Formula  Symmetry  System  Method  Remark  Formation enthalpy [eV]
MgAl2GeN4  Pm, monoclinic  neutral antisite magnesium on the germanium sublattice, 32-atom host supercell, chemical potentials taken from the elemental phases  DFT-PBEsol  -  2.36
Na2AgPO4  I-42m  neutral Na-on-Ag antisite, 32-atom cell, from the pure elements  DFT-HSE06  doubtful: it includes the strain energy of another functional's geometry  -2.80